(22-43)/(22-43) symmetric tilt interface with common [1-100] axis between two grains of hcp Os
functional: DFT (PBEsol)
remark: the same calculation in r2SCAN missed its lab check
EGB: 2.785 J/m^2

Σ9 (221)[1-10] symmetric tilt grain boundary in bcc Fe
functional: DFT (PBEsol)
remark: the same calculation in r2SCAN missed its lab check; the boundary has opposed moments
EGB: 1.937 J/m^2

the asymmetric 48.2° grain boundary (5 -7 1)/(-1 -1 1) (Σ15) in bcc W
functional: RPBE
remark: not checked against measurements
EGB: 2.49 J/m^2

(321) TB in C11b MoSi2
functional: r2SCAN meta-GGA
remark: not checked against measurements
EGB: 1.586 J/m^2
area-normalised excess volume: 0.24 angstrom

Σ83 (119)[1-10] symmetric tilt grain boundary in rock-salt HfN
functional: DFT (PBEsol)
remark: not checked against measurements; may depend on the cell's size
EGB: 2.246 J/m^2

Σ37 (750)[001] symmetric tilt grain boundary in bcc Ta
functional: RPBE
remark: the same calculation in r2SCAN missed its lab check
EGB: 1.053 J/m^2

Σ11 (441)/(-2-25)[1-10] asymmetric tilt grain boundary in CsCl-type RhAl
functional: r2SCAN meta-GGA
remark: not checked against measurements
EGB: 1.636 J/m^2
area-normalised excess volume: 0.55 angstrom

Σ3 (110) twist grain boundary in fluorite CoSi2
functional: RPBE
remark: not checked against measurements; may include another fault beside the boundary; a lower structure may exist
EGB: 0.577 J/m^2

Σ33 (441)[1-10] symmetric tilt grain boundary in rock-salt MgO
functional: DFT (PBEsol)
remark: not checked against measurements
EGB: 2.094 J/m^2

[1-10]-tilt symmetric (113) grain boundary in WSi2 (C11b structure)
functional: r2SCAN meta-GGA
remark: not checked against measurements
EGB: 2.136 J/m^2
area-normalised excess volume: 0.48 angstrom

the Σ75 (7-51)[11-2] symmetric tilt grain boundary in fcc Ir
functional: RPBE
remark: the same calculation in r2SCAN missed its lab check
EGB: 1.592 J/m^2

Σ13 (0001) twist grain boundary in hcp Ru
functional: RPBE
remark: the same calculation in r2SCAN missed its lab check
EGB: 1.042 J/m^2

Σ83 (119)[1-10] symmetric tilt grain boundary in rock-salt TiN
functional: r2SCAN meta-GGA
remark: not checked against measurements
EGB: 2.256 J/m^2
area-normalised excess volume: 1.06 angstrom

the Σ21 (111) twist grain boundary in diamond-cubic C
functional: r2SCAN meta-GGA
remark: not checked against measurements
EGB: 3.447 J/m^2
excess volume normalized by grain boundary area: 0.14 angstrom

(-2 2 7)/(-5 5 3) asymmetric tilt grain boundary with a 45.0° misorientation about [110] in fcc Cu
functional: r2SCAN meta-GGA
remark: not checked against measurements; a lower structure may exist; may depend on the cell's size
EGB: 0.77 J/m^2

Σ75 (7-51)[11-2] symmetric tilt grain boundary in diamond-cubic Ge
functional: r2SCAN meta-GGA
remark: not checked against measurements
EGB: 0.421 J/m^2
excess volume normalized by grain boundary area: 0.07 angstrom

Σ5 (001) twist grain boundary in fluorite NiSi2
functional: DFT (PBEsol)
remark: not checked against measurements; a lower structure may exist
EGB: 0.964 J/m^2

the asymmetric 54.0° grain boundary (-2 -11 8)/(-4 -1 2) (Σ63) in CsCl-type NiAl
functional: RPBE
remark: not checked against measurements; may depend on the cell's size
EGB: 0.97 J/m^2

asymmetric 48.9° grain boundary (1 -4 0)/(-10 -2 7) (Σ51) in CsCl-type RuAl
functional: r2SCAN meta-GGA
remark: not checked against measurements
EGB: 1.8 J/m^2

Σ33(554)[1-10] symmetric tilt GB in bcc Mo
functional: DFT (PBEsol)
remark: the same calculation in r2SCAN missed its lab check
EGB: 2.076 J/m^2

Σ5 (740)/(810)[001] asymmetric tilt grain boundary in diamond-cubic Si
functional: HSE06 hybrid DFT
remark: not checked against measurements
EGB: 0.421 J/m^2

Σ85 (760)[001] symmetric tilt grain boundary in fcc Rh
functional: RPBE
remark: the same calculation in r2SCAN missed its lab check; a lower structure may exist; may depend on the cell's size
EGB: 0.962 J/m^2

Sigma-3 (77-5)/(-1 -1 11)[1-10] asymmetric tilt grain boundary in face-centered cubic Al
functional: RPBE
remark: the same calculation in r2SCAN missed its lab check
EGB: 0.359 J/m^2

the Σ51 (551)[1-10] symmetric tilt grain boundary in CsCl-type IrAl
functional: RPBE
remark: not checked against measurements
EGB: 1.126 J/m^2

the (112) twin boundary in C54 TiSi2, with a the shortest axis and c the longest
functional: r2SCAN meta-GGA
remark: not checked against measurements
EGB: 1.126 J/m^2
area-normalised excess volume: 0.14 angstrom